Simulation summary

- defect chalcopyrite mercury gallium selenide (100) surface (I-4): band alignment (HSE06, as a correction to r2SCAN+rVV10) (remark: about 0.3 eV less on a face of like energy) hole barrier height Φh from GaAs (HSE06, most stable facet) 1.44 eV